Computed values

Al<sub>8</sub>AgCuNi<sub>2</sub>Pt<sub>4</sub> [Imm2], biaxially strained by +1% in the (001) plane | GGA-PBE | V/N: 14.2 Å³/atom
HgAsSe<sub>2</sub> [R-3m] | GGA-PBE | mean density of states in a window of roughly ±0.2 eV centred on E<sub>F</sub>: 0.470 states/eV per atom | mean magnitude of the group velocity on the Fermi surface: 7.299 10⁵ m/s | elastic modulus C<sub>11</sub>: 79.61 GPa | elastic modulus C<sub>12</sub>: 44.80 GPa | elastic modulus C<sub>13</sub>: 43.34 GPa | elastic modulus C<sub>33</sub>: 65.06 GPa
SnGeSe<sub>4</sub> [P-3m1] | PBE+D3(BJ) | formation energy per atom: -0.24 eV/atom
Hg2SeTe [P3m1], on the lattice of Cd2SeTe | Stillinger-Weber (force field) | elastic modulus C<sub>44</sub>: 14.61 GPa | ν (Hill average): 0.346 | longitudinal wave velocity of the polycrystalline aggregate: 2.881 km s⁻¹ | polycrystalline shear wave velocity: 1.397 km s⁻¹ | Debye temperature from elastic constants: 149.2 K